Simulation summary

InTaCl8 (P2), biaxially strained by +1.5% in the (010) plane; PET-OMat-S+D3(BJ) (machine-learned potential); mean atomic volume: 28.3 Å^3/atom